Calculated properties

r2SCAN+rVV10 gives K3 Se4 Ta1 (space group #62) a m*_DOS (electrons) of 2.9 m_0, a 300 K effective density of conduction-band states NC of 1.2e+20 cm^-3, a spacing of the two lowest CBs of 0.00 eV, an effective mass of a hole (m*h) of 1.9 m_0, a DOS effective mass m*_DOS (holes) of 1.7 m_0 and a hole effective density of states (Nv) at 300 K of 5.8e+19 cm^-3.
r2SCAN+rVV10 gives SrCa3Te4 (space group Cmmm) a m*_DOS (electrons) of 0.84 m_0, a 300 K effective density of conduction-band states NC of 1.9e+19 cm^-3, a spacing of the two lowest CBs of 0.01 eV, an effective mass of a hole (m*h) of 0.61 m_0, a DOS effective mass m*_DOS (holes) of 1.1 m_0 and a hole effective density of states (Nv) at 300 K of 2.8e+19 cm^-3.
r²SCAN gives Ba1 Br1 O4 Ru1 (space group #12) a m*_DOS (electrons) of 17 m_0, a 300 K effective density of conduction-band states NC of 1.8e+21 cm^-3, an energy offset of the next same-spin conduction band of 0.00 eV, an effective mass of a hole (m*h) of 3.6 m_0, a DOS effective mass m*_DOS (holes) of 7.2 m_0 and a hole effective density of states (Nv) at 300 K of 4.8e+20 cm^-3.
r2SCAN+rVV10 gives C15H13ClN4O2 (space group #2) a m*_DOS (electrons) of 5.7 m_0, a 300 K effective density of conduction-band states NC of 3.5e+20 cm^-3, a spacing of the two lowest CBs of 0.15 eV, an effective mass of a hole (m*h) of 20 m_0, a DOS effective mass m*_DOS (holes) of 10 m_0 and a hole effective density of states (Nv) at 300 K of 8.3e+20 cm^-3.